Calculated properties

DFT (r2SCAN) run on LiBF4 (I41/a) finished: density ρ = 2.42 g/cm^3, E_hull (compound itself excluded from the hull) = 39 meV atom⁻¹, cohesion energy = 5.02 eV atom⁻¹; vs experiment: LiBF4 (P3121): density = 1.967 g/cm³
DFT (LDA) run on CsAgPb3 (I-4m2) finished: density ρ = 8.95 g/cm^3, DOS at E_F = 0.65 per eV per atom
r2SCAN+rVV10 run on Lu3Sn2Ge3 (Cmcm) finished: density ρ = 9.34 g/cm^3, E_hull (compound itself excluded from the hull) = 8 meV atom⁻¹, cohesion energy = 4.79 eV atom⁻¹, DOS at E_F = 0.41 per eV per atom
DFT (r2SCAN) run on Na2CaTa2O7 (I4/mmm) finished: density ρ = 5.91 g/cm^3, E_hull (compound itself excluded from the hull) = 54 meV atom⁻¹, cohesion energy = 6.26 eV atom⁻¹
r2SCAN+rVV10 run on H3AsO3 (R3c) finished: density ρ = 2.83 g/cm^3, E_hull (compound itself excluded from the hull) = 25 meV atom⁻¹, cohesion energy = 3.78 eV atom⁻¹
DFT (PBEsol) run on TaRuAs (F-43m) finished: density ρ = 11.51 g/cm^3
DFT (r2SCAN) run on disodium tellurate (C2/m) finished: density ρ = 4.54 g/cm^3, cohesion energy = 3.74 eV atom⁻¹; vs experiment: Na2TeO4 (orthorhombic, Pbcn): density = 4.28 g/cm³ (measured density)
DFT (r2SCAN) run on Na5As2H (Cmc2_1) finished: density ρ = 2.35 g/cm^3, E_hull (compound itself excluded from the hull) = 16 meV atom⁻¹, cohesion energy = 2.16 eV atom⁻¹
DFT (r2SCAN) run on Na3AgHf2O6 (C2/m) finished: density ρ = 6.93 g/cm^3, E_hull (compound itself excluded from the hull) = 39 meV atom⁻¹, cohesion energy = 5.58 eV atom⁻¹
DFT (r2SCAN) run on Cu2ZrBr3Cl3 (P3) finished: density ρ = 3.90 g/cm^3, E_hull (compound itself excluded from the hull) = 55 meV atom⁻¹, cohesion energy = 3.59 eV atom⁻¹
DFT (r2SCAN) run on Cu2BeCl4 (I-42m) finished: density ρ = 3.29 g/cm^3, E_hull (compound itself excluded from the hull) = 24 meV atom⁻¹
r2SCAN+rVV10 run on Sc2Zr2C3 (Cmmm) finished: density ρ = 4.95 g/cm^3, cohesion energy = 7.04 eV atom⁻¹, DOS at E_F = 0.356 per eV per atom